First-principles data

| Crystal | Space group | Method | SOC-induced valence-band spin splitting [meV] | Valence-band spin-splitting coefficient α [eV Å] | CB spin splitting [meV] |
|---|---|---|---|---|---|
| BaHKO4Si | P21 | r²SCAN+SOC | 0.00 | 0.05 | 0.00 |